formula, space group, case, functional, remark, result
orthorhombic RhPtB2, F222, -, DFT-r2SCAN, -, volume 13 Å³ per atom
orthorhombic V2ScN3, Immm, with the lattice vectors of ScTi2N3, rSCAN, -, density of states within about 0.2 eV of the Fermi level 0.684 states/eV per atom
tetragonal Zn2CdCaTe4, P-4m2, -, DFT-PBEsol, -, mean electron effective mass 0.12 electron masses
Ti2IrAl3, R-3m, -, PBEsol+SOC, -, density of states within about 0.2 eV of the Fermi level 0.794 states/eV per atom
MgCaO2, R-3m, -2.4% biaxial strain in the (0001) plane, r2SCANh, -, theoretical smallest direct gap 6.320 eV
tetragonal ZrVCN, P4/nmm, -, MACE-MPA-0 (machine-learned potential), without LO-TO splitting, highest zone-center phonon frequency 643 cm⁻¹
monoclinic HgZnPt2Hf2, C2/m, -, DFT-r2SCAN, -, lattice constant a 8.938 Å; lattice constant b 4.412 Å; lattice constant c 5.463 Å; density 15.67 g/cm³; mean distance to the nearest neighbour 2.715 Å; β of the conventional cell 94.51 °
RbK4AuP2, R-3m, -, DFT (LDA), without LO-TO splitting, highest zone-center phonon frequency 321 cm⁻¹